Simulation summary

Experiment gives unstrained InP (zinc blende, F-43m) a band gap of 1.34 eV (300 K).
Task: estimate the HSE03 result for indium phosphide (InP) (+2.4% shear, axes [110] and [001]).
Answer: calculated bandgap energy 1.23 eV

Q: What does GGA-PBEsol give for orthorhombic Ti<sub>6</sub>TaNbSi<sub>8</sub> (Pmm2, No. 25)?
A: The formation energy is -0.56 eV per atom.

Q: What does PBE+D3(BJ) give for orthorhombic MoTaSe<sub>4</sub> (Pmmn, No. 59) ((010) plane strained biaxially by +3%) (remark: doubtful)?
A: The density of states within about 0.4 eV of the Fermi energy is 0.472 states/eV per atom.

Q: What does r2SCAN+D3(BJ) give for orthorhombic Ga<sub>2</sub>B<sub>2</sub>N<sub>3</sub>P (Pmm2, No. 25)?
A: The density of states within about 0.2 eV of the Fermi energy is 0.166 states/eV per atom.